| crystal | symmetry | functional | remark | formation energy from the elements [eV per atom] |
|---|---|---|---|---|
| Co2PdFe2 intermetallic | #12 | PET-OMat-S (machine-learned potential) | - | 0.02 |
| Ba2C2I | C2/c | SG4 | doubtful: it includes the strain energy of another functional's geometry | -0.57 |